Calculated properties

* Zr3Si2 in contact with c-BN (110): r2SCAN with HSE06 band edges (remark: this method failed its lab check) electron barrier 2.84 eV, hole barrier 2.95 eV
* rhombohedral CuAlO2 (01-12)/half-Heusler LiAlSi (110) heterostructure: r2SCAN+rVV10 with HSE06 band edges valence offset (film less substrate) -1.97 eV, conduction offset (film less substrate) 1.07 eV
* monoclinic Pd7Se2 (100)/delafossite PtCoO2 (0001) interface: r2SCAN+rVV10 work of separation 3.89 J/m², shortest distance across 2.36 Å, contact potential -0.10 eV
* YRh in contact with AlN (000-1): r2SCAN with HSE06 band edges (remark: this method failed its lab check) electron barrier 2.76 eV, hole barrier 2.85 eV
* Sr0.5Pb0.5Zr0.75Ti0.25O3–KNbO3 heterointerface, coherently strained to (001)-oriented KTa0.75Nb0.25O3: a dielectric-dependent hybrid + spin-orbit coupling (remark: this method failed a lab check: barrier for electrons) electron barrier from the first layer into the second -1.570 eV
* hexagonal HfB2 (11-20)/triclinic HfZrO4 (101) [baddeleyite (-101)] interface: r2SCAN+rVV10 (remark: this method failed a lab check: work of separation) work of separation 3.17 J/m²
* hexagonal NiSb (10-10)/hexagonal BeO (10-10) interface: r2SCAN+rVV10 (remark: this method failed a lab check: work of separation) work of separation 0.35 J/m²
* ZnPS3/arsenene bilayer: HSE06 with r2SCAN's spin-orbit shift computed lower sheet's gap 2.117 eV, computed upper sheet's gap 3.430 eV
* hexagonal Ti2AlC (0001)/orthorhombic GeS (100) interface: r2SCAN+rVV10 (remark: this method failed a lab check: work of separation) work of separation 3.06 J/m²
* Au2Pb in contact with c-BN (001): r2SCAN with HSE06 band edges (remark: this method failed its lab check) electron barrier 4.07 eV, hole barrier 1.71 eV
* W (111)/single-layer InSe junction: r2SCAN+rVV10 with HSE06 band edges (remark: the sheet didn't stay whole; this method failed a lab check: a barrier's change between two contacts, against spectra) electron barrier 0.949 eV, hole barrier 1.463 eV
* orthorhombic Sr2PdO3 (001)/cubic HfO2 (111) interface: r2SCAN+rVV10 work of separation 1.05 J/m², shortest distance across 1.97 Å, interface dipole -2.05 eV
* a-Ge2Y2O7 on a 4H-SiC substrate: DFT (r2SCAN) (remark: a learned potential made the glass) insulator density 4.584 g/cm³, insulator's optical permittivity 3.280
* rhombohedral LiPb (10-11)/tetragonal CaO2 (001) interface: r2SCAN+rVV10 shortest distance across 1.86 Å, interface dipole 0.39 eV
* NiAl (110)/LiF (110): r2SCAN+rVV10 spacing 2.37 Å
* cubic NiAl (110)/cubic ScNiSb (110) interface: r2SCAN+rVV10 shortest distance across 2.44 Å, interface dipole 1.03 eV
* P63/mmc MoSe2(0001) on F-43m ZnTe(110): r2SCAN+rVV10 work of separation 0.21 J/m², shortest distance across 3.61 Å, interface dipole 0.08 eV
* F-43m GaAs(110) on F-43m InP(110): hybrid DFT (HSE06) valence offset (film less substrate) 0.34 eV
* InP–In0.375Al0.1875Ga0.4375As0.6875P0.3125 heterointerface, coherently strained to (001)-oriented InP: HSE06 + spin-orbit coupling electron barrier from the first layer into the second 0.078 eV, hole barrier from the first layer into the second -0.321 eV, computed first layer's gap 1.384 eV, computed second layer's gap 1.141 eV
* Rh2Si in contact with 6H-SiC (0001): r2SCAN with HSE06 band edges (remark: this method failed its lab check) electron barrier 1.14 eV, hole barrier 1.77 eV
* tetragonal WSi2 (110)/cubic Pd13Te3 (111) interface: r2SCAN+rVV10 work of separation 3.58 J/m², shortest distance across 2.33 Å, contact potential -0.37 eV
* crystalline Cd3Al/a-Al2O3: r2SCAN with HSE06 band edges (remark: a learned potential made the glass; doubtful) hole barrier 4.572 eV
* TiN (001)/TiC (110): r2SCAN+rVV10 spacing 2.14 Å
* a-Ge2Ta2O9 on a GaN substrate: r2SCAN with hybrid band edges (remark: a learned potential made the glass) hole barrier 1.638 eV
* BeSr/a-Al2O3: DFT (r2SCAN) (remark: a learned potential made the glass; this method failed a lab check: effective work function on HfO₂) effective work function 3.217 eV
* ScIr in contact with 3C-SiC (110): r2SCAN with HSE06 band edges (remark: this method failed its lab check) electron barrier -0.20 eV, hole barrier 2.43 eV
* ZrNi2Si2 in contact with 3C-SiC (100): DFT (r2SCAN) interface energy 2.37 J/m²
* InGaP (56.25% In)–SiGe (90.625% Ge) heterointerface, coherently strained to (110)-oriented Ge: HSE06 + spin-orbit coupling (remark: this method failed a lab check: barrier for electrons) electron barrier from the first layer into the second -0.187 eV
* rhombohedral InGaZnO4 (11-20)/chalcopyrite-type CuPN2 (100) interface: r2SCAN+rVV10 work of separation 2.10 J/m², shortest distance across 1.56 Å, interface dipole -0.67 eV
* La on N-terminated diamond(001): r2SCAN with HSE06 band edges (remark: this method failed its lab check) electron barrier 3.36 eV, hole barrier 1.93 eV
* orthorhombic BiInO3 (110)/cubic CaSe (100) interface: r2SCAN+rVV10 work of separation 0.63 J/m², shortest distance across 2.26 Å, interface dipole -0.26 eV
* hexagonal TiB2 (10-11)/tetragonal InGaAs2 (100) [zincblende (110)] interface: r2SCAN+rVV10 (remark: this method failed a lab check: work of separation) work of separation 1.71 J/m²